[ωB97M-V/C-PCM//B3LYP-D4] OH⁻(aq) cleavage of the Si-B linkage in SiF₃-BH₃⁻, a cluster representing boron-doped silicon, 3 further explicit waters, etchant at 1 mol/L, associative path (remark: this method missed its lab check; continuum solvation is poor at so high a charge): Gibbs energy of the third reaction intermediate (adduct) minus the summed Gibbs energies of the individual reactants at 25 °C = 5.8 kJ/mol, relative free energy of the product complex (PC) at 25 °C, with the sum of the isolated reactants set to zero = -111.4 kJ/mol
[DFT-HSE06] ZrHfO₄ in Pc, monoclinic, defect pair of Al replacing Zr and Ti replacing Hf, polar orthorhombic phase, Hf and Zr in alternate (001) planes, charge 0, spin 1/2, about C1 symmetry, nucleus: Al with 6 O at 1.92 to 1.98 Å, part of the defect, 1.97 Å from the atom with the most spin (remark: a lower, rearranged state exists; the isotropic part lacks core polarization): a_iso(²⁷Al) = -23.1 MHz, ²⁷Al anisotropic hyperfine constant b (A∥ = a + 2b) = 0.97 MHz
[rev-vdW-DF2] NiCp(NO) adsorbed on Ni-terminated δ-Ni2Si(100) (axes b < a < c) precovered with 7.6 H per nm², 1.05 nm² cell (remark: the layer rearranges into a higher form than its reference, and a lower one may exist): shortest interfacial Ni–Si bond, adsorbate Ni to surface Si = 2.31 Å, shortest bond from adsorbate Ni to surface Ni = 2.41 Å, shortest interfacial C–Ni bond, adsorbate C to surface Ni = 2.10 Å, shortest interfacial N–Ni bond, adsorbate N to surface Ni = 1.77 Å, d_max(Ni-C) within the adsorbate = 2.10 Å, largest C-C bond length inside the adsorbate = 1.47 Å
[G0W0@ωB97X-D3(BJ)//ωB97X-D3(BJ)] gaseous GaMe2(OSiH3), name: dimethyl(siloxo)gallium (remark: not checked against measurements): negative of the energy of occupied level 2 relative to vacuum, counted from the highest, degenerate levels grouped = 10.9 eV, negative of the energy of occupied level 3 relative to vacuum, counted from the highest, degenerate levels grouped = 11.2 eV, negative of the energy of occupied level 4 relative to vacuum, counted from the highest, degenerate levels grouped = 12.4 eV, negative of the energy of occupied level 5 relative to vacuum, counted from the highest, degenerate levels grouped = 13.1 eV, negative of the energy of occupied level 6 relative to vacuum, counted from the highest, degenerate levels grouped = 13.1 eV, negative of the energy of occupied level 7 relative to vacuum, counted from the highest, degenerate levels grouped = 14.3 eV
[DFT-HSE06] monoclinic HfO2 in P21/c, Sn on Hf's site next to interstitial N, charge 0, spin 1/2, about C1 symmetry, nucleus: N with 1 O at 1.32 Å, 1 Sn at 2.09 Å and 2 Hf at 2.25 to 2.41 Å, part of the defect and with the most spin: smallest-magnitude principal value of the ¹⁴N hyperfine tensor = -9.12 MHz, principal component of A(¹⁴N) with the second-largest magnitude = -11.5 MHz, A(¹⁴N) principal value (largest in magnitude) = 76.4 MHz, core-polarization contribution to the ¹⁴N isotropic hyperfine coupling constant = -28.8 MHz
[RPBE//rev-vdW-DF2] elementary step cyclo[C(CH₂CH₃)(SiCl₂)CHCHCHCH]* → (EtCp)* + SiCl₂* on Ni/Si-terminated (010) NiSi in the b < a < c axis convention (remark: not checked against measurements; may include a sideways shift of the top layer, which this method favours): energy change of the surface reaction, each species adsorbed on its own = -0.33 eV
[transition-state theory on r²SCAN+rVV10] NH₂/H-terminated GaN(10-10) (one NH₂ per surface Ga, one H per surface N), reaction N-H* + AlMe3 → N-AlMe2* + CH4 (first ligand exchange), 0.99 nm² cell (remark: this method missed its lab check on barriers): log10(k/s⁻¹) from the adsorbed state at 100 °C = -1.4, log10(k/s⁻¹) from the adsorbed state at 200 °C = 1.5, log10(k/s⁻¹) from the adsorbed state at 300 °C = 3.5, log10(k/s⁻¹) from the adsorbed state at 400 °C = 4.8
[r²SCAN + T-matrix and Boltzmann transport] 3C-SiC, Co at an interstitial site, charge +1, 2 unpaired electrons, no free-carrier scattering (remark: this method missed its lab check on dopants that give free carriers; the defect's scattering is probably a little low; leaves out scattering by the defect's spin or reorientation; may not be converged in the phonon mesh; rough, as it's largely extrapolated to long waves): 300 K lattice thermal conductivity at a defect density of 1E21 cm-3 = 77.9 W/m-K
[r²SCAN+rVV10 + harmonic transition-state theory on rescaled rev-vdW-DF2 geometries and vibrations] near-surface N diffusion into the Si-terminated (112) slab of tetragonal WSi₂, the most weakly bound atom of an adsorbed layer of 9.7 N atoms/nm² (8 per cell), with the others left on the surface, from its most stable site on the surface to that up to 2.15 Å deep (remark: not checked against measurements; the layer reconstructs the surface, and other reconstructions may be lower; metastable, as a structure with one of the layer's atoms under the surface lies lower; the highest saddle may be that of a move along the surface): log₁₀(k/s⁻¹) at 200 °C = -2.0, log₁₀(k/s⁻¹) at 300 °C = 0.6, log₁₀(k/s⁻¹) at 400 °C = 2.5
[PBE0-D3(BJ)//ωB97X-D3(BJ)] product complex of the gas-phase ligand exchange Ti(N(CH3)2)2Cl2 + SiH2Cl2 → Ti(N(CH3)2)Cl3 + SiH2ClN(CH3)2, singlet (remark: not checked against measurements): enthalpy change from the free reactants at 298 K = -54.7 kJ/mol
[r²SCAN+rVV10] β-Si₃N₄(0001) surface with 6.0 NH₂ groups and 6.0 NH groups per nm², etch step (*N)2(*NH)Si(OCH3) + HCl(g) → (*N)2(*NH)SiCl + CH3OH(g) (HCl replacing OCH3), 1.50 nm² cell (remark: a proton is already shared or passed in the adsorbed state; the saddle may be that of another motion): zero-point energy term ΔZPE in the reaction barrier from the adsorbed state = -0.04 eV
[r²SCAN on HSE06 geometries] α-Al₂O₃ in R-3c, rhombohedral, defect pair of C replacing Al and F replacing O, charge +3, spin 1/2, about C1 symmetry, nucleus: F with 2 Al at 1.86 to 1.87 Å, part of the defect, 2.78 Å from the atom with the most spin (remark: in a test radical the isotropic part was over 25% off the all-electron value): isotropic ¹⁹F hyperfine coupling constant = -7.34 MHz, ¹⁹F axial hyperfine parameter (A∥ − a_iso)/2 = 2.16 MHz
[harmonic transition-state theory on RPBE//rev-vdW-DF2] the reaction Ru(hfac)2(CO)2* → Ru(hfac)2(CO)* + CO* on Ru(0001) precovered with 3.8 NH per nm², 1.59 nm² cell, hfac: hexafluoroacetylacetonate (remark: may be too fast, as any rise to the separated fragments isn't counted; the reactant is unbound in this method, so this means little): log10 k_fwd (s⁻¹) at 200 °C = 12.5, log10 k_fwd (s⁻¹) at 300 °C = 12.6, log10 k_fwd (s⁻¹) at 400 °C = 12.6
[r²SCAN+rVV10] α-cristobalite SiO2(101) with 4.9 F per nm², N atom (bonded to 2 C and Si, and to Si of the surface) of intact adsorbed SiMe2(NMe2)2, coverage 0.61 per nm²: N–C bond length = 1.49 Å, N–Si bond length = 1.87 Å, adsorbate–substrate bond distance d(N–Si) = 2.04 Å, z coordinate relative to the highest non-hydrogen atom of the slab without adsorbate = 0.6 Å
[HSE06 on r²SCAN geometries] Ga₂O₃ with an amorphous structure, Ga atom (neighbours O at 1.82, 1.86, 1.86 and 1.87 Å; nearest metal Ga at 3.11 Å; 4.95 Å from the defect) at an O vacancy with one H 2.1 Å away (charge 0; as H on metal; the missing O was bonded to 3 Ga; the metals nearest to the vacant site are Ga at 1.1 Å, Ga at 1.8 Å, Ga at 3.0 Å, Ga at 3.5 Å and Ga at 3.7 Å) (remark: not checked against measurements; a learned potential made the glass; this method's Ga and In couplings were 30 to 70% too small in two measured radicals; the isotropic part lacks core polarization; this form is never the stable one in HSE06): ⁶⁹Ga Fermi-contact hyperfine constant = 11.5 MHz, principal value of A(⁶⁹Ga) with the smallest magnitude = 10.9 MHz, intermediate-magnitude principal value of the ⁶⁹Ga hyperfine tensor = 11.0 MHz, principal ⁶⁹Ga hyperfine coupling constant of largest magnitude = 12.6 MHz
[r²SCAN+rVV10] 2H-MoTe2 in P63/mmc, Ni on Mo's site: unpaired electron count at charge +2 = 0.0, unpaired electron count at charge +1 = 1, Ni local moment for q = +1 (PAW sphere) = 0.06 μB
[ωB97M-V/SMD//B3LYP-D4] aqueous NH₂O⁻ cleavage of edge-site Si(OH)-H (Si-H bond) on a 10-atom Si cage with H capping as on a (100) face, a cluster model of silicon, 3 further explicit waters, etchant at 1 mol/L, associative path (remark: this method missed its lab check): largest free energy barrier at 25 °C measured from the reactants or any preceding minimum = 52.1 kJ/mol, decadic logarithm of the Eyring–Polanyi rate per bond in s⁻¹ at 25 °C with etchant at 1 mol dm⁻³ = 3.7, log k2 (Eyring, per bond, k2 in M⁻¹ s⁻¹, 25 °C, infinite dilution) = 7.4
[DFT-r2SCAN] α-quartz GeO2 in P3121, F migration by the interstitial mechanism, path: the lowest for long-range travel along one line, charge +1 (remark: a rival form or path lies close; not checked against measurements): activation energy for migration under hydrostatic strain, volume change -1.5% = 1.033 eV, activation energy for migration under hydrostatic strain, volume change +1.5% = 1.007 eV, migration barrier Em (ε_biaxial = -2%, (001) plane) = 1.009 eV, migration barrier Em (ε_biaxial = +2%, (001) plane) = 1.022 eV, activation energy for migration in the most favorable orientation, uniaxially stressed along [100] to -1% strain = 0.999 eV, activation energy for migration in the most favorable orientation, uniaxially stressed along [100] to +1% strain = 1.019 eV
[PBEsol ΔSCF on HSE06 geometries] Al2O3 on As-terminated In0.5Ga0.5As(001), As atom (bonded to 1 Ga at 2.48 Å, 1 In at 2.69 Å and 1 Al at 2.73 Å; 2.3 Å from the defect's centre; 0.8 Å into the In0.5Ga0.5As from the interface) at an As dangling bond (backed by one Al, one Ga and one In) with added OH (charge -1; spin moment 1 μB; 0.1 Å into the In0.5Ga0.5As from the interface) in a stack (remark: atoms' shifts narrowly missed their lab check; one small model of the interface; the alloy is an ordered stand-in; the mean of any spin-split line; the passivant doesn't stay bonded at the defect; the defect has rebonded away from its first site): As 3d core-level shift relative to the mean binding energy inside defect-free In₀.₅Ga₀.₅As = -0.32 eV
[r²SCAN+rVV10] clean rutile SnO₂(110) surface, ligand transfer O* + NbF5 → O-NbF4* + F*, which hands F to a top Sn atom (originally bonded to 5 O), 1.29 nm² cell (remark: sensitive to the slab's thickness; the ligand ends on another atom): F–Sn interatomic distance in the final state for the intended bonding pair = 3.78 Å, new Nb–O bond length in the product = 2.38 Å
[HISS] V_N–H pair near the Si₃N₄/GaN heterointerface on the polar faces, 3.9 Å into the GaN from interface 1, the Ga face, (0001), of GaN against Si3N4 (remark: one site in one model; the passivant doesn't stay bonded at the defect; not checked against measurements): energy required to remove the H atom to a free neutral atom at fixed defect charge +2 = 3.45 eV, hydrogen binding energy referenced to the free atom (Fermi energy at the GaN valence-band maximum, positive if favourable) = 2.54 eV, BE w.r.t. free H atom (positive = bound, midgap EF in GaN) = 2.26 eV
[harmonic transition-state theory on optB88-vdW//rev-vdW-DF2] reaction Si2Cl6* → 2 SiCl3* on Si-terminated PtSi(011) (axes b < a < c) precovered with 3.8 CH2CHCH2 per nm², 1.58 nm² cell (remark: the same calculation in rev-vdW-DF2 missed its lab check on clean surfaces' barriers; the barrier may be too low, as DFT didn't follow the whole path; DFT didn't follow the whole path; may be too fast, as any rise to the separated fragments isn't counted): log10 k_fwd (s⁻¹) at 200 °C = 0.9, log10 k_fwd (s⁻¹) at 300 °C = 3.0, log10 k_fwd (s⁻¹) at 400 °C = 4.4, decadic logarithm of the reactive sticking coefficient at 300 °C in the absence of blocking by the layer = -6.9
[HSE06-D3(BJ)//r²SCAN+rVV10 with a ωB97M-V cluster correction] (2×1) dimer reconstruction of silicon (100) bearing one chemisorbed hydrogen atom on each dimer atom, reaction Si-H* + PCl3 → Si-PCl2* + HCl (ligand exchange on a hydrogen-ended surface), 1.18 nm² cell (remark: not checked against measurements; a lower path may exist): Ea (from the adsorbed state) = 2.39 eV, transition-state energy relative to the separated reactants = 1.98 eV, reverse barrier from the adsorbed products = 2.42 eV, overall activation energy (maximum energy increase from any state to any later state, including desorption) = 2.39 eV
[LAK on r²SCAN geometries] amorphous gallium zinc oxide with an atomic Ga:Zn ratio of 1:5, H atom (of a hydroxyl; nearest O at 1.012 and 1.61 Å; its O has Ga at 1.90 Å (which has 4 O), Zn at 2.08 Å (4 O), Zn at 2.26 Å (5 O)) at interstitial H (charge +1; as a hydroxyl; nearest metals Ga at 2.4 Å, Zn at 2.4 Å, Zn at 2.5 Å, Ga at 2.6 Å and Zn at 2.7 Å) (remark: such values missed their lab check, which had only other elements; a learned potential made the glass): C_Q(²H) = 0.162 MHz, ηQ = 0.07
[optB88-vdW on rev-vdW-DF2 geometries] clean Au(111), ordered monolayer of the carboxylic acid C12H24O2 (R-COOH → RCOO* + ½ H2, R = undecyl), 5.49 molecules per nm², 2 per cell (remark: not checked against measurements; without the herringbone reconstruction): grafting energy per molecule from the vapour onto the ungrafted surface (favourable when negative) = -1.11 eV
[a mean-field microkinetic model on optB88-vdW//rev-vdW-DF2 (worse than guessing on published processes)] Co(CH₂CHCH₂)(CO)₃/SiH₂Cl₂ thermal ALD of CoSi₂ (Co(CH₂CHCH₂)(CO)₃ dosed first) on Si-terminated CoSi₂(111), doses: 10 Pa for 2 s then 100 Pa for 10 s, with 5 s purges (remark: this model missed its lab check; growth from the precursor alone may be false; the model has no sink for the precursor's carbon, so any that stays limits growth; saturation is unsure, as dense layers rebuild the surface; unlimited, CVD-like growth from an endless supply of gas, off the film's composition, with solid C favoured): net Co atom uptake per ALD cycle at 300 °C = 1.6 atoms/nm², net Si atom uptake per ALD cycle at 300 °C = 2.2 atoms/nm², net Co atom uptake per ALD cycle at 400 °C = 14 atoms/nm², net Si atom uptake per ALD cycle at 400 °C = 6.8 atoms/nm²
[PBEsol ΔSCF on r²SCAN+rVV10 geometries] clean C54 TiSi₂(001) surface, surface Si atom (bonded to 2 Si and 4 Ti, and to Ge of the adsorbate; level with the adsorbate-free surface's top heavy atom; one of 2 alike) beside reacted GeCl4 (split into Ge (on Si) and 4 × Cl (on Ti)), coverage 0.64 per nm² (remark: its lab check passed, but had no case like this; the thin slab distorts; the surface is metastable, as it has a lower form; other products may be lower): BE(Si 2p3/2) relative to the Fermi edge with single-line experimental calibration = 99.41 eV, Si 2p3/2 binding energy shift relative to the substrate peak = 0.25 eV
[binary-encounter-Bethe (BEB) theory on G0W0 levels//ωB97X-D3(BJ)] gaseous TaOBr, name: bromooxotantalum (remark: not checked against measurements; a ground state's spin is unsure): total electron-impact ionization cross section at 70 eV = 11.1 Å², total electron-impact ionization cross section at 100 eV = 10.6 Å², total electron-impact ionization cross section at 200 eV = 8.29 Å², total electron-impact ionization cross section at 500 eV = 4.83 Å², total electron-impact ionization cross section at 1000 eV = 2.92 Å²
[PBEsol on HSE06 geometries] wurtzite ZnO in P63mc, K on Zn's site, charge 0, spin 1/2, about Cs symmetry, nucleus: Zn with 4 O at 1.95 to 1.98 Å, 4.67 Å from the atom with the most spin, mean of 2 alike (remark: another electronic state than HSE06's; the sign means little, as η is near 1): quadrupole coupling constant of ⁶⁷Zn = -3.56 MHz
[spin-polarized r²SCAN+rVV10 on geometries relaxed without spin] (001)-oriented polar orthorhombic Hf₀.₅Zr₀.₅O₂ (space group Pca2_1) between short-circuited titanium-terminated TiN(111) electrodes, 8 cation planes thick, ordered alloy, rock-salt TiN strained to fit the film, abrupt single-domain model, polarization counted from cubic fluorite, with 1/6 O removed for each outermost cation at its top interface, polarized away from the top interface (remark: the same calculation in HSE06 missed its lab check; the film became distorted at an interface): conduction-band offset from the electrode Fermi level (P away from the interface) = 0.85 eV, electron barrier height for polarization directed toward the interface = 0.37 eV
[DFT-r2SCAN] InP in F-43m, cubic, cleavage fracture on (111) planes, cut between atomic planes 2.56 Å apart, with In outermost on one side and P on the other (remark: not checked against measurements; may depend on the slab's thickness): ideal work of separation to form two surfaces relaxed with (1×1) periodicity = 2.59 J m-2, rigid decohesion energy (sum over both surfaces, no relaxation) = 2.62 J m-2, ideal work of separation per severed bond (no relaxation) = 2.47 eV
[harmonic transition-state theory on r²SCAN+rVV10//rev-vdW-DF2] reaction Co(iPr-dad)2* → Co(CH3CH(CH3)NCHCNCH(CH3)CH3)(iPr-dad)* + H* on Co/Si-terminated CoSi(100) precovered with 3.8 I per nm², 1.56 nm² cell, iPr-dad: 1,4-diisopropyl-1,4-diazabutadiene (remark: the same calculation in rev-vdW-DF2 missed its lab check on clean surfaces' barriers; the energy of spin polarization is rev-vdW-DF2's; the search may have missed a lower arrangement of the layer; any barrier to entering the layer is left out; the slab's lower magnetic state isn't used; may be too fast, as any rise to the separated fragments isn't counted): decadic logarithm of the reactive sticking coefficient at 300 °C in the absence of blocking by the layer = 0.0